First-principles data

Formula; Space group; Theory; Formation energy [eV per atom]
HfNiCuIn; F-43m; MS1; -0.36
Ag4CaBi2; R-3m, No. 166; PET-OMat-S (machine-learned potential); -0.18